Simulation summary

rev-vdW-DF2 predicts that the reaction CH3Cl* → CH3* + Cl* on Al-terminated D023-ZrAl3(110) has a breaking C-Cl bond distance at the TS of 2.31 angstrom, a transition-state imaginary-mode wavenumber with immobile slab atoms, sign dropped of 303 1/cm, a total net Bader charge of the adsorbed species in the TS geometry of -0.62 e and a zero-point energy correction to the forward activation energy of -0.10 eV.